First-principles data

Crystal; System; Functional; Remark; Activation barrier from the adsorbed reactant [eV]
reaction Ru(cymene)(chd)* → Ru(chd)* + cymene* on Ru(0001); chd: 1,3-cyclohexadiene, cymene: p-cymene; RPBE//rev-vdW-DF2; "the path may rise further; only an estimate, as no saddle converged; the reactant is unbound in this method, so this means little"; 1.08
reaction Mo((CH3)3CN)(N(CH3)2)* → Mo((CH3)3CN)* + N(CH3)2* on Mo(110); -; RPBE//rev-vdW-DF2; -; 0.73